[r2SCAN] WMo3 [Immm, #71]: states at the Fermi level = 0.50 per eV per atom
[r2SCAN] ScPt12Sn3 [P4/mmm, #123]: interband ε2 (3 eV) = 19, interband ε2 (5 eV) = 8.0
[r2SCAN] YPt6Ge [P4/mmm, #123]: unscreened plasma energy of free electrons = 3.70 eV, least unscreened plasma energy over polarisations = 3.56 eV, lowest plasmon = 13.17 eV, sunlight absorbed by an opaque piece = 43 %, daylight through a 10 nm film = 16 %, width of hyperbolic range = 0.00 eV
[r2SCAN shifted to the HSE06 gap+SOC] Sn5TeSe4 [I4, #79]: calculated onset above band gap = 0.04 eV, onset of direct absorption at 10 per μm = 0.78 eV, direct absorption at 589 nm = 82 per μm, efficiency of an ideal solar cell 0.5 μm thick by direct absorption = 7.8 %